DFT results

CeY2Cd9 (Immm) by r²SCAN (remark: doubtful: it includes the strain energy of another functional's geometry) → formation energy -0.30 eV per atom
tetragonal ZnNb4Ti4 (I4/mmm, #139), neutral antisite zinc on the niobium sublattice (Zn(Nb)), vs. pure elements, 27 atoms/cell by SevenNet-l3i5 (machine-learned potential) → formation energy -0.39 eV
Ni2Cu7 (P-62m), Pd substituting for Cu (13-fold site), 4.76% Pd by r²SCAN → density of states within about 0.4 eV of the Fermi level 0.643 states/eV per atom
cubic GaCr4W (F-43m, #216), substitutional cadmium impurity at the gallium site (Cd(Ga)), substitution level 1/4 by GGA-PBEsol → density of states within about 0.4 eV of the Fermi level 0.680 states/eV per atom
monoclinic magnesium sesquicarbide (C2/m, #12), (100)-oriented surface, t_film = 4.7 Å by HSE → theoretical smallest direct gap 2.546 eV
monoclinic AlAgSr2 (P21/m, #11) by PET-OMat-S (machine-learned potential) (remark: doubtful: it relaxed to a cell whose proportions differ from the given one's by over 8%) → shear modulus (Hill average) 9.26 GPa, Young's modulus (Hill average) 24.89 GPa, Poisson's ratio (Hill average) 0.344, longitudinal speed of sound in a polycrystal 3.171 km/s, transverse speed of sound in a polycrystal 1.547 km/s, elastic Debye temperature 160.9 K
tetragonal BiZr2Sc2As (I4mm, #107), neutral antisite zirconium on the bismuth sublattice (Zr(Bi)), 30-atom simulation cell by vdW-DF3-opt2 → density of states within about 0.4 eV of the Fermi level 0.906 states/eV per atom
orthorhombic NiCuCo3Ru3 (Pmm2, #25) by GGA-PBEsol → volume 11.7 Å³ per atom
chalcopyrite silver indium telluride, substitutional antimony impurity at the indium site (Sb(In)), substitution level 1/10 by HSE → substitution energy 1.82 eV
cubic CoIrSc2 (Fm-3m, #225), (110)-oriented surface, t_film = 4.4 Å by BEEF-vdW (remark: doubtful: it includes the strain energy of another functional's geometry) → surface energy 1.70 J/m²
LiTlSe2 (I-42d), (110) surface, 8.4 Å film by r²SCAN → electron affinity 4.61 eV
hexagonal Ga3PdMg2 (P63/mmc, #194), (10-10)-oriented surface, t_film = 9.0 Å by r²SCAN → mean distance to the nearest neighbour 2.709 Å, distance between the film's outermost nuclei 8.068 Å, shortest distance between two atoms 2.540 Å
orthorhombic NiPt5As (Pmmm, #47), substitutional silicon impurity at the arsenic site (Si(As)), substitution level 1/4 by PBEsol+DMFT → largest lasting moment of a d shell in the paramagnet 0.541 μB, largest instantaneous moment of a d shell 1.065 μB
YRuP (P-62m), Ni substituting for Ru, 1 in 9 by r²SCAN → substitution energy 0.48 eV
Mg2Cd3Se2Te3 (Imm2), (100) surface, 6.7 Å film by HISS (remark: doubtful: it includes the strain energy of another functional's geometry) → surface energy 0.36 J/m²
cubic potassium bismuthate (Pn-3, #201), neutral potassium vacancy defect (Vac(K)) (3-fold site), 60-atom simulation cell by r²SCAN → net spin moment of the cell 1 μB, largest spin moment on one atom 0.049 μB
monoclinic Cd2ZnPbSSe3 (Pm, #6) by HSE → theoretical band gap 2.02 eV
hexagonal AlCuZr (P-62m, #189) by PET-OMat-S (machine-learned potential) → bulk modulus 116 GPa
monoclinic ordered Sr0.25Ca0.75O3 (C2, #5) by HSE → volume 12.8 Å³ per atom
tetragonal ordered Mg0.2Zn0.8Pt (P4/mmm, #123) by SevenNet-0 (machine-learned potential) → elastic constant C44 50.56 GPa, Poisson's ratio (Hill average) 0.415, longitudinal speed of sound in a polycrystal 3.854 km/s, transverse speed of sound in a polycrystal 1.472 km/s, elastic Debye temperature 201.7 K
gadolinium vanadate, slab model of the (100) surface, ~7 Å thick, outermost O replaced by S by GGA-PBEsol → electron affinity 4.77 eV
cubic ordered Ta0.75Nb0.25Mo (Im-3m, #229) by GGA-PBEsol → formation energy -0.17 eV per atom
triclinic ordered GaTe0.125Se0.625S0.25 (P1, #1), neutral antisite tellurium on the gallium sublattice (Te(Ga)) (site 6 of 8), 32-atom simulation cell by r2SCAN+D3(BJ) → net spin moment of the cell 1 μB, largest spin moment on one atom 0.315 μB
cubic Rh6IrSc (Fm-3m, #225), neutral antisite iridium on the rhodium sublattice (Ir(Rh)), 32-atom simulation cell by OFR2 → density of states within about 0.4 eV of the Fermi level 0.903 states/eV per atom
trigonal In4Ag2Au3 (P3m1, #156) by r2SCAN+SOC → density of states within about 0.4 eV of the Fermi level 0.342 states/eV per atom
tetragonal Pd4Mn (I4/m, #87) by PET-OMat-S (machine-learned potential) (remark: not the ground state) → elastic constant C44 72.22 GPa, Poisson's ratio (Hill average) 0.330, longitudinal speed of sound in a polycrystal 4.233 km/s, transverse speed of sound in a polycrystal 2.135 km/s, elastic Debye temperature 287.6 K
FeAlGe (I4mm), neutral Ge-on-Fe antisite, 27-atom cell by PBEsol+DMFT → largest lasting moment of a d shell in the paramagnet 0.845 μB, largest instantaneous moment of a d shell 1.800 μB
orthorhombic PtCo5Mn6 (Immm, #71), neutral cobalt vacancy defect (Vac(Co)) (site 2 of 3), 24-atom simulation cell by vdW-DF-cx → density of states within about 0.4 eV of the Fermi level 0.892 states/eV per atom, spin polarisation near the Fermi level 67.32 %, net spin moment of the cell 47.25 μB, largest spin moment on one atom 3.005 μB
Sr2AgCuAs2 (P-6m2), neutral As vacancy (next to 3 Cu), 24-atom cell, from the pure elements by r²SCAN → formation energy 4.02 eV
trigonal MoTiS2Se2 (P3m1, #156), neutral interstitial fluorine atom (F(i)), 24-atom simulation cell by LDA (remark: doubtful: the cell, or its vacuum, may be too small for this result) → density of states within about 0.4 eV of the Fermi level 0.223 states/eV per atom
Mg3Pt2PdGa3 (P-62m), (10-10) surface, 12.0 Å film by HSEsol → theoretical band gap 0.00 eV
monoclinic MoNb2Ta5C8 (C2/m, #12), neutral interstitial boron atom (B(i)), vs. pure elements, 32 atoms/cell by HSE (remark: doubtful: it includes the strain energy of another functional's geometry) → formation energy 2.63 eV